AgAlGeTe4 (I-4) was studied in HSE06 with spin–orbit coupling, where its intrinsic thermopower at 600 K equals -45 μV K⁻¹ and its intrinsic thermopower at 900 K equals -52 μV K⁻¹.
ZnP2 (Pna2_1) was studied in r²SCAN with spin–orbit coupling, where its Seebeck coefficient along a at zero doping and T = 900 K equals 220 μV K⁻¹, its undoped b-axis Seebeck coefficient at 900 K equals -238 μV K⁻¹ and its Seebeck coefficient along c at zero doping and T = 900 K equals -213 μV K⁻¹.
Within r²SCAN with spin–orbit coupling, ordered Ba0.5Sr0.5As (P-62m) (remark: The undoped crystal's own electrons and holes change the coefficient by 10 μV/K or more up to 10¹⁸ per cm³ at 600 K and up to 10¹⁹ at 900 K, and the second set's often at heavier doping and lower temperature too. Those values, of which some even have their sign reversed, hang on the gap, and on giving electrons and holes the same relaxation time. r2SCAN usually makes a gap too narrow. HSE06 gives these bands a gap of 0.82 eV) is found to have a Seebeck coefficient along a at zero doping and T = 300 K of 148 μV K⁻¹, a Seebeck coefficient along a at zero doping and T = 600 K of 188 μV K⁻¹, a Seebeck coefficient along a at zero doping and T = 900 K of 169 μV K⁻¹, a Seebeck coefficient along c at zero doping and T = 300 K of -619 μV K⁻¹, a Seebeck coefficient along c at zero doping and T = 600 K of -446 μV K⁻¹ and a Seebeck coefficient along c at zero doping and T = 900 K of -390 μV K⁻¹.
AuAsTe (Pca2_1) was studied in HSE06 with spin–orbit coupling, where its intrinsic thermopower at 600 K equals -149 μV K⁻¹ and its intrinsic thermopower at 900 K equals -108 μV K⁻¹.
Within HSE06 with spin–orbit coupling, AuGeP (C2) is found to have an intrinsic thermopower at 300 K of 60 μV K⁻¹, an intrinsic thermopower at 600 K of 61 μV K⁻¹ and an intrinsic thermopower at 900 K of 56 μV K⁻¹.
Ba2ZrTaS6 (P2_1/c) was studied in HSE06 with spin–orbit coupling, where its thermoelectric power of the undoped crystal along its least conducting principal axis at 300 K equals -9 μV K⁻¹, its thermoelectric power of the undoped crystal along its least conducting principal axis at 600 K equals -19 μV K⁻¹ and its thermoelectric power of the undoped crystal along its least conducting principal axis at 900 K equals -28 μV K⁻¹.
Pb2Te3 (C2/c) was studied in r²SCAN with spin–orbit coupling (remark: The undoped crystal's own electrons and holes change the coefficient by 10 μV/K or more up to 10¹⁸ per cm³ at 300 K, up to 10¹⁹ at 600 K and up to 10²⁰ at 900 K, and the second set's often at heavier doping and lower temperature too. Those values hang on the gap, and on giving electrons and holes the same relaxation time. r2SCAN usually makes a gap too narrow. HSE06 gives these bands a gap of 0.42 eV), where its intrinsic thermopower at 300 K equals -80 μV K⁻¹, its intrinsic thermopower at 600 K equals -15 μV K⁻¹ and its intrinsic thermopower at 900 K equals 7 μV K⁻¹.
Within r²SCAN with spin–orbit coupling, HfSe3 (P2_1/m) (remark: The undoped crystal's own electrons and holes change the coefficient by 10 μV/K or more up to 10¹⁹ per cm³ at 600 K and up to 10²⁰ at 900 K, and the second set's often at heavier doping and lower temperature too. Those values, of which some even have their sign reversed, hang on the gap, and on giving electrons and holes the same relaxation time. r2SCAN usually makes a gap too narrow. HSE06 gives these bands a gap of 0.79 eV) is found to have a thermoelectric power of the undoped crystal along its least conducting principal axis at 300 K of 19 μV K⁻¹, a thermoelectric power of the undoped crystal along its least conducting principal axis at 600 K of 94 μV K⁻¹ and a thermoelectric power of the undoped crystal along its least conducting principal axis at 900 K of 112 μV K⁻¹.